Computed values

Crystal & Space group & Functional & Calculated energy band gap [eV] & measured \\
\hline
tetragonal Ag$_{2}$BeGeS$_{4}$ & I-4 & DFT-HSE06 & 2.70 & - \\
MgTeS3 & R3c & DFT-HSE06 & 1.24 & - \\
rhombohedral intermetallic LiPd$_{2}$ & R-3m & rev-vdW-DF2 & 0.00 & - \\
Nb3TeIBr3Cl3 & P-3m1 & DD-r2SCANH with spin-orbit coupling & 1.88 & - \\
tetragonal BaIr$_{4}$Si$_{4}$ (barium iridium silicide) & I4/m & BEEF-vdW & 0.00 & - \\
stannite Cu$_{2}$ZnSiTe$_{4}$ & I-42m & DD-r2SCANH with spin-orbit coupling & 0.78 & band gap 1.47 eV (tetragonal) \\
rhombohedral Pb$_{12}$Bi$_{2}$Se$_{15}$ (lead bismuth selenide) & R-3m & DFT-HSE06 & 0.65 & - \\
trigonal Co$_{2}$AlGe$_{2}$ (cobalt aluminum germanide) & P3m1 & DFT (LDA) & 0.00 & - \\